r2SCAN on HSE06 geometries run on B4 ZnO, Tc-for-Zn substitution, charge +1, spin 2, about Cs symmetry, nucleus: Zn with 4 O at 1.95 to 1.96 Å, 3.41 Å from the atom with the most spin, mean of 2 alike finished: ⁶⁷Zn quadrupolar coupling constant C_Q = 6.49 MHz, atomic spin population (Voronoi partitioning) = 0.012 electrons